[rev-vdW-DF2//r2SCAN+rVV10] N adsorbed on clean Mo(211), coverage 2.1 nm⁻², reaction N(g) → N(surface), cell area 0.97 nm² (remark: r2SCAN+rVV10 missed its lab check; its electronic state is in doubt; r2SCAN+rVV10's magnetism here may be an artefact): mean reaction energy between zero coverage and this coverage = -6.73 eV
[RPBE//r2SCAN+rVV10] GaN (10-10) slab with every top Ga bonded to one OH and every top N to one H, after swapping 2.0 OH/nm² for F, reaction OH(surface) + 1/2 F2(g) → F(surface) + 1/2 O2(g) + 1/2 H2(g), cell area 0.99 nm² (remark: not checked against measurements): mean reaction energy between zero coverage and this coverage = -0.66 eV
[rev-vdW-DF2//r2SCAN+rVV10] Ge(111)–Cl (one Cl per surface Ge) after uptake of 2.4 O per nm², reaction O(g) → O(surface), cell area 1.25 nm² (remark: r2SCAN+rVV10 missed its lab check on metals; a rebuilt layer, which a real surface needn't reach): mean reaction energy between zero coverage and this coverage = -4.92 eV
[RPBE//r2SCAN+rVV10] fluorinated anatase TiO2(101), with 5.2 terminal F and 5.2 bridging F per nm², after replacing 2.6 O per nm² by 2 F each, reaction O(surface) + F2(g) → 2 F(surface) + 1/2 O2(g), 1.16 nm² cell (remark: not checked against measurements; a rebuilt layer, which a real surface needn't reach): mean reaction energy between zero coverage and this coverage = -3.75 eV
[r2SCAN+rVV10] H adsorbed on clean Rh(100), coverage 7.0 nm⁻², reaction H(g) → H(surface), cell area 1.15 nm² (remark: this method missed its lab check; its electronic state is in doubt): mean reaction energy between zero coverage and this coverage = -2.98 eV
[rev-vdW-DF2//r2SCAN+rVV10] HF-covered tetragonal SrTiO3(001), SrO-terminated, at 2.5 HF per nm², starting from the bare surface, reaction HF(g) → HF(surface, split or whole), cell area 1.21 nm² (remark: not checked against measurements): mean reaction energy between zero coverage and this coverage = -2.08 eV, mean reaction energy between 0.8 nm⁻² and this coverage = -2.03 eV
[rev-vdW-DF2//r2SCAN+rVV10] initially bare W(110), after adsorbing 14.2 N per nm², reaction N(g) → N(surface), 0.85 nm² cell (remark: r2SCAN+rVV10 missed its lab check; a rebuilt layer, which a real surface needn't reach): mean reaction energy between zero coverage and this coverage = -6.58 eV
[rev-vdW-DF2//r2SCAN+rVV10] O adsorbed on clean Nb(110), coverage 19.6 nm⁻², reaction O(g) → O(surface), cell area 0.92 nm² (remark: r2SCAN+rVV10 missed its lab check; a rebuilt layer, which a real surface needn't reach): mean reaction energy between zero coverage and this coverage = -7.67 eV
[RPA@PBEsol//r2SCAN+rVV10] (000-1) face of 4H-SiC with one H on each top C atom, after adsorbing 8.1 H atoms per nm², reaction 1/2 H2(g) → H(surface), cell area 0.98 nm² (remark: r2SCAN+rVV10 missed its lab check on metals; a rebuilt layer, which a real surface needn't reach; on the hexagonally stacked one of this polytype's two terraces): mean reaction energy between zero coverage and this coverage = 0.19 eV
[r2SCAN+rVV10] rearranged form of bare C54-TiSi2(001), after adsorbing 3.8 Br per nm², reaction Br(g) → Br(surface), 1.57 nm² cell (remark: not checked against measurements; a rebuilt layer, which a real surface needn't reach): mean reaction energy between zero coverage and this coverage = -3.63 eV
[rev-vdW-DF2//r2SCAN+rVV10] Cl-adsorbed diamond(100) (θ = 4.0 Cl/nm², clean starting surface: 2×1, symmetric dimers), reaction Cl(g) → Cl(surface), cell area 1.01 nm² (remark: r2SCAN+rVV10 missed its lab check on metals; r2SCAN+rVV10's magnetism here may be an artefact): mean reaction energy between zero coverage and this coverage = -3.55 eV
[HSE06//r2SCAN+rVV10] O/InP(110) with 4.1 O atoms nm⁻² adsorbed on the originally clean surface, reaction H2O(g) → O(surface) + H2(g), cell area 1.47 nm² (remark: r2SCAN+rVV10 missed its lab check on metals; a rebuilt layer, which a real surface needn't reach): mean reaction energy between zero coverage and this coverage = -0.28 eV
[r2SCAN+rVV10] O adsorbed on clean Ir(100), coverage 27.2 nm⁻², reaction H2O(g) → O(surface) + H2(g), cell area 1.18 nm² (remark: this method missed its lab check; a rebuilt layer, which a real surface needn't reach): mean reaction energy between zero coverage and this coverage = 1.11 eV
[r2SCAN+rVV10] rearranged form of bare monoclinic ZrO2(001), after replacing 8.4 O per nm² by S, reaction O(surface) + H2S(g) → S(surface) + H2O(g), cell area 1.07 nm² (remark: not checked against measurements; a rebuilt layer, which a real surface needn't reach): mean reaction energy between zero coverage and this coverage = 0.18 eV, mean reaction energy between 5.6 nm⁻² and this coverage = 0.72 eV
[r2SCAN+rVV10] pristine bixbyite Y2O3(111) after O-to-S substitution at 0.5 sites per nm², reaction O(surface) + H2S(g) → S(surface) + H2O(g), cell area 1.94 nm² (remark: not checked against measurements): mean reaction energy between zero coverage and this coverage = -0.34 eV
[HSE06//r2SCAN+rVV10] α-cristobalite SiO2(101), reconstructed and bearing NH2, with 4.9 HF nm⁻² adsorbed, reaction HF(g) → HF(surface, split or whole), cell area 1.63 nm² (remark: not checked against measurements; the surface is metastable, as it has a lower form): mean reaction energy between zero coverage and this coverage = -1.08 eV, mean reaction energy between 3.7 nm⁻² and this coverage = -1.11 eV
[r2SCAN+rVV10] initially bare NbN (100) (2.6 nm⁻² N → O), reaction N(surface) + H2O(g) + 1/2 H2(g) → O(surface) + NH3(g), cell area 0.78 nm² (remark: not checked against measurements; a rebuilt layer, which a real surface needn't reach): mean reaction energy between zero coverage and this coverage = -0.36 eV, mean reaction energy between 1.3 nm⁻² and this coverage = -0.44 eV
[r2SCAN+rVV10] initially bare monoclinic WO3(001), after adsorbing 3.7 HBr per nm², reaction HBr(g) → HBr(surface, split or whole), 1.08 nm² cell (remark: not checked against measurements): mean reaction energy between zero coverage and this coverage = -1.00 eV, mean reaction energy between 2.8 nm⁻² and this coverage = -1.03 eV
[rev-vdW-DF2//r2SCAN+rVV10] rearranged fluorinated hex-La2O3(0001) with F, F-substituted at 2.5 O per nm² (2 F per O), reaction O(surface) + 2 HF(g) → 2 F(surface) + H2O(g), cell area 1.20 nm² (remark: not checked against measurements; a rebuilt layer, which a real surface needn't reach): mean reaction energy between zero coverage and this coverage = -2.05 eV, mean reaction energy between 1.7 nm⁻² and this coverage = -2.41 eV
[r2SCAN+rVV10] Cl/In0.5Ga0.5As(110) with 8.2 Cl atoms nm⁻² adsorbed on the originally clean surface, reaction 1/2 Cl2(g) → Cl(surface), cell area 1.46 nm² (remark: this method missed its lab check on metals; a rebuilt layer, which a real surface needn't reach; the alloy is an ordered stand-in): mean reaction energy between zero coverage and this coverage = -1.83 eV, mean reaction energy between 5.5 nm⁻² and this coverage = -1.58 eV
[r2SCAN+rVV10] HCl-modified α-MoO3(010) (10.8 molecules/nm² adsorbed on the bare surface), reaction HCl(g) → HCl(surface, split or whole), cell area 1.29 nm² (remark: not checked against measurements; a rebuilt layer, which a real surface needn't reach; the slab may be too thin): mean reaction energy between zero coverage and this coverage = -0.41 eV, mean reaction energy between 7.0 nm⁻² and this coverage = -0.38 eV
[rev-vdW-DF2//r2SCAN+rVV10] surface obtained from hydroxylated MgO(111) (13.1 bridging OH per nm²) by 13.1 OH-to-F substitutions per nm², reaction OH(surface) + HF(g) → F(surface) + H2O(g), cell area 0.92 nm² (remark: not checked against measurements): mean reaction energy between zero coverage and this coverage = -0.66 eV, mean reaction energy between 9.8 nm⁻² and this coverage = -0.41 eV
[rev-vdW-DF2//r2SCAN+rVV10] initially bare α-Al2O3(1-102), after replacing 6.6 O per nm² by 2 Br each, reaction O(surface) + Br2(g) → 2 Br(surface) + 1/2 O2(g), 1.22 nm² cell (remark: not checked against measurements; a rebuilt layer, which a real surface needn't reach): mean reaction energy between zero coverage and this coverage = 1.15 eV
[rev-vdW-DF2//r2SCAN+rVV10] reconstructed fluorinated beta-Ga2O3(010) bearing terminal and bridging F, with 0.7 O/nm² each substituted by 2 F, reaction O(surface) + F2(g) → 2 F(surface) + 1/2 O2(g), cell area 1.37 nm² (remark: not checked against measurements; a rebuilt layer, which a real surface needn't reach): mean reaction energy between zero coverage and this coverage = -3.69 eV
[RPBE//r2SCAN+rVV10] N adsorbed on clean Ru(10-10), coverage 6.5 nm⁻², reaction 1/2 N2(g) → N(surface), cell area 0.92 nm² (remark: r2SCAN+rVV10 missed its lab check; r2SCAN+rVV10's magnetism here may be an artefact): mean reaction energy between zero coverage and this coverage = -0.23 eV, mean reaction energy between 4.4 nm⁻² and this coverage = -0.01 eV
[rev-vdW-DF2//r2SCAN+rVV10] initially bare Ag(111), after adsorbing 10.4 S per nm², reaction S(g) → S(surface), 0.86 nm² cell (remark: r2SCAN+rVV10 missed its lab check; a rebuilt layer, which a real surface needn't reach): mean reaction energy between zero coverage and this coverage = -3.53 eV
[r2SCAN+rVV10] initially bare Ta(110), after adsorbing 4.3 Cl per nm², reaction Cl(g) → Cl(surface), 0.92 nm² cell (remark: this method missed its lab check): mean reaction energy between zero coverage and this coverage = -5.03 eV
[RPBE//r2SCAN+rVV10] initially clean (111) surface of Cu2O after 7.3 O per nm² have each been replaced by 2 Cl, reaction O(surface) + 2 HCl(g) → 2 Cl(surface) + H2O(g), cell area 1.24 nm² (remark: not checked against measurements; a rebuilt layer, which a real surface needn't reach): mean reaction energy between zero coverage and this coverage = -1.50 eV, mean reaction energy between 4.8 nm⁻² and this coverage = -1.01 eV
[r2SCAN+rVV10] sulfur-modified NiSi(010) (initially bare, 10.6 adsorbed S/nm², Pnma indexing with b as the smallest lattice constant), reaction S(g) → S(surface), cell area 1.13 nm² (remark: not checked against measurements; a rebuilt layer, which a real surface needn't reach; the starting surface has a lower form): mean reaction energy between zero coverage and this coverage = -4.46 eV
[RPBE//r2SCAN+rVV10] S adsorbed on clean Au(100), coverage 11.9 nm⁻², reaction S(g) → S(surface), cell area 1.34 nm² (remark: r2SCAN+rVV10 missed its lab check; a rebuilt layer, which a real surface needn't reach): mean reaction energy between zero coverage and this coverage = -2.99 eV
[RPBE//r2SCAN+rVV10] Si(111) slab with Br surface coverage of 10.4 atoms per square nanometre, built from the bare (2×2) surface with adatoms and rest atoms, reaction 1/2 Br2(g) → Br(surface), cell area 1.53 nm² (remark: r2SCAN+rVV10 missed its lab check on metals; a rebuilt layer, which a real surface needn't reach): mean reaction energy between zero coverage and this coverage = -1.48 eV, mean reaction energy between 7.8 nm⁻² and this coverage = -0.64 eV